First-principles data

| Formula | Symmetry | Case | Theory | Result |
|---|---|---|---|---|
| monoclinic TaMo10 intermetallic | C2/m, No. 12 | neutral antisite tantalum on the molybdenum sublattice (site 3 of 5), Ta-rich limit, 33-atom supercell | PBEsol | ΔE_f -0.56 eV |
| monoclinic InGaBP3 | Cm, No. 8 | neutral hydrogen in an interstitial position, supercell size: 36 atoms | r²SCAN+D3(BJ)-ATM | calculated energy of the lowest unoccupied state relative to the highest occupied state 0.162 eV |
| monoclinic AgAuSnS2Te | Cc, No. 9 | - | B3PW91 | calculated band gap 1.80 eV |
| tetragonal Ca5Pd4Ag intermetallic | P4/mmm, No. 123 | (110) slab, thickness t = 5.0 Å | HSE12s | mean density of states in a window of roughly ±0.2 eV centred on E_F 0.359 states/eV per atom |